Simulation summary

With HSE06 ΔSCF on r2SCAN+rVV10 geometries, we obtain for a surface Mg atom (bonded to 5 O, and to F of the adsorbate; level with the adsorbate-free surface's top heavy atom; one of 4 alike) beside intact adsorbed SiF4 on bare MgO(100) (coverage 0.71 per nm²) (remark: its lab check passed, but had no case like this; its calibration, in a metal, may not carry over) a core-level Mg 2p3/2 binding energy (from the vacuum level of the adsorbate-free surface, calibrated to one measured line) of 54.15 eV.